Simulation summary

- Sc4VRu5 (P4/mmm): r²SCAN average Sc Bader charge 1.48 e, average V Bader charge 1.14 e, average Ru Bader charge -1.41 e
- Ca4Ag2Ga (R-3m): r²SCAN average Ca Bader charge 1.29 e, average Ag Bader charge -1.80 e, average Ga Bader charge -1.58 e
- CsAgB2Br8 (P-3): r2SCAN+rVV10 average Cs Bader charge 0.85 e, average Ag Bader charge 0.55 e, average B Bader charge 1.49 e, average Br Bader charge -0.55 e
- C6H5AgN2O2S (P21/c): r2SCAN+rVV10 average Ag Bader charge 0.58 e, average C Bader charge 0.62 e, average O Bader charge -1.26 e, average N Bader charge -1.28 e, average H Bader charge 0.13 e, average S Bader charge 0.11 e
- Ca3Pt3Zn (Cmcm): r²SCAN average Ca Bader charge 1.38 e, average Pt Bader charge -1.44 e, average Zn Bader charge 0.17 e
- TiNbRu (Cmcm): r²SCAN average Ti Bader charge 1.34 e, average Nb Bader charge 0.25 e, average Ru Bader charge -1.59 e
- BaMgZn2Si2 (P-3m1): r²SCAN average Ba Bader charge 1.20 e, average Mg Bader charge 1.61 e, average Zn Bader charge -0.26 e, average Si Bader charge -1.15 e
- Na5AgS3 (C2/c): r²SCAN average Na Bader charge 0.83 e, average Ag Bader charge 0.25 e, average S Bader charge -1.47 e
- KNa(O2)2 (P2/c): r²SCAN average K Bader charge 0.87 e, average Na Bader charge 0.91 e, average O Bader charge -0.44 e
- Cu6Sn5 (C2/c): r²SCAN average Cu Bader charge -0.20 e, average Sn Bader charge 0.24 e
- Ca2GaSn2 (C2/m): r²SCAN average Ca Bader charge 1.35 e, average Ga Bader charge -0.48 e, average Sn Bader charge -1.11 e
- (N2H5)2(C6O4Cl2) (P21/c): r2SCAN+rVV10 average C Bader charge 0.62 e, average H Bader charge 0.49 e, average O Bader charge -1.22 e, average N Bader charge -0.80 e, average Cl Bader charge -0.27 e
- Ba2CuPuO6 (I4/m): r2SCAN+U average Ba Bader charge 1.60 e, average Cu Bader charge 1.24 e, average Pu Bader charge 2.55 e, average O Bader charge -1.17 e
- Fr5CuBi2 (R-3m): r2SCAN+rVV10 average Fr Bader charge 0.63 e, average Cu Bader charge -0.33 e, average Bi Bader charge -1.41 e
- Ba2RhGa (R3m): r2SCAN+rVV10 average Ba Bader charge 0.78 e, average Rh Bader charge -1.31 e, average Ga Bader charge -0.25 e
- TiRuRhZn (F-43m): r²SCAN average Ti Bader charge 1.50 e, average Ru Bader charge -0.82 e, average Rh Bader charge -0.95 e, average Zn Bader charge 0.26 e
- Hf3Zn2Ga4 (C2/m): r²SCAN average Hf Bader charge 1.31 e, average Zn Bader charge -0.47 e, average Ga Bader charge -0.75 e
- Rb2Li5B7O14 (Ama2): r²SCAN average Rb Bader charge 0.88 e, average Li Bader charge 0.90 e, average B Bader charge 2.42 e, average O Bader charge -1.66 e
- Hf2MoFe3 (R-3m): r²SCAN average Hf Bader charge 1.29 e, average Mo Bader charge -0.79 e, average Fe Bader charge -0.60 e
- Sr2PdZn4Ga3 (P-4m2): r²SCAN average Sr Bader charge 1.38 e, average Pd Bader charge -0.76 e, average Zn Bader charge -0.17 e, average Ga Bader charge -0.44 e
- C12H10O2 (P-1): r2SCAN+rVV10 average C Bader charge 0.15 e, average H Bader charge 0.06 e, average O Bader charge -1.22 e
- PrAs (Fm-3m): r2SCAN+rVV10 average Pr Bader charge 1.68 e, average As Bader charge -1.68 e
- Ca3Au4Ge2 (C2/m): r²SCAN average Ca Bader charge 1.44 e, average Au Bader charge -1.00 e, average Ge Bader charge -0.16 e
- SrCu2Se2 (P-3m1): r²SCAN average Sr Bader charge 1.45 e, average Cu Bader charge 0.37 e, average Se Bader charge -1.10 e
- Ti4CNS2 (P-3m1): r²SCAN average Ti Bader charge 1.63 e, average C Bader charge -2.03 e, average N Bader charge -1.90 e, average S Bader charge -1.30 e
- C14H9IN2 (P-1): r2SCAN+rVV10 average C Bader charge 0.13 e, average H Bader charge 0.08 e, average N Bader charge -1.29 e, average I Bader charge 0.13 e
- C9H5ClN2O2 (P-1): r2SCAN+rVV10 average C Bader charge 0.50 e, average H Bader charge 0.11 e, average O Bader charge -1.14 e, average N Bader charge -1.27 e, average Cl Bader charge -0.24 e
- SrInSnBi (Pmmm): r2SCAN+rVV10 average Sr Bader charge 1.30 e, average In Bader charge -0.15 e, average Sn Bader charge -0.44 e, average Bi Bader charge -0.71 e
- K3Np2PuSe6 (C2/m): r2SCAN+rVV10 average K Bader charge 0.80 e, average Np Bader charge 1.80 e, average Pu Bader charge 1.72 e, average Se Bader charge -1.29 e
- LiBiB2O5 (C2/c): r²SCAN average Li Bader charge 0.92 e, average Bi Bader charge 2.00 e, average B Bader charge 2.41 e, average O Bader charge -1.55 e
- Ba6As3O (Cmc21): r2SCAN+rVV10 average Ba Bader charge 1.24 e, average As Bader charge -1.96 e, average O Bader charge -1.47 e
- LaRhZn4 (F-43m): r²SCAN average La Bader charge 1.36 e, average Rh Bader charge -0.79 e, average Zn Bader charge -0.14 e